Computed values

Calculations on HfTiInAl (P4mm, #99) with TM yield a calculated energy band gap of 0.0 eV.
Calculations on Hg3Se2Te (C2, #5) with GW (G0W0@HSE06) yield a calculated minimum direct band gap of 1.187 eV.
With DFT-r2SCAN, we obtain for Ba2In2O5 (P4/mmm, #123) a heat of formation of -2.3 eV atom⁻¹.
Calculations on Mg3PtAl3Ge2 (P-62m, #189) with PET-OMAD-S (machine-learned potential) yield a softest optical mode frequency at q = 0 (negative if unstable) of 118.7 cm⁻¹.
Calculations on ScPtPd2 (P4/mmm, #123) (at a pressure of 15 GPa) with mBEEF yield an electronic DOS in a window of about ±0.2 eV centered on the Fermi energy of 0.680 states/eV per atom and an average band velocity magnitude at EF of 3.912 10⁵ m/s.
With DFT-r2SCAN, we obtain for BeNaAgSiSe4 (I-4) a mean high-frequency relative permittivity of 5.894, a directionally averaged long-wavelength refractive index of 2.428 and a Δn (ne − no) of -0.126.
Calculations on Cs2SCl6 (Fm-3m, #225) with PET-OMAD-S (machine-learned potential) yield a polycrystalline shear modulus in the Voigt-Reuss-Hill approximation of 10.72 GPa, an E_VRH of 24.92 GPa, an elastic tensor component C11 of 23.99 GPa, an elastic tensor component C12 of 6.43 GPa, an elastic tensor component C44 of 12.26 GPa and a νH of 0.162.
With PET-OMat-S (machine-learned potential), we obtain for Mg5AsP7 (Cm, #8) a bulk modulus B of 60 GPa.
With rev-vdW-DF2, we obtain for NbS (Cmcm, #63) a calculated energy band gap of 0.0 eV.
With r²SCAN+D3(BJ)-ATM, we obtain for CsAlSe2 (Ama2, #40) a softest optical mode frequency at q = 0 (negative if unstable) of 24.43 cm⁻¹, a mean high-frequency relative permittivity of 3.405 and a directionally averaged long-wavelength refractive index of 1.845.
With DFT-HSE06, we obtain for Ag10InSn (C2/m, #12) a mean atomic volume of 18 A^3/atom.
With DFT-r2SCAN, we obtain for AgAuSn (R-3m, #166) a calculated density of 10.77 g/cm^3, an average nearest-neighbor distance of 2.780 angstrom, an a of 4.572 angstrom, a c lattice constant of 21.65 angstrom and a shortest interatomic distance involving Au of 2.712 angstrom.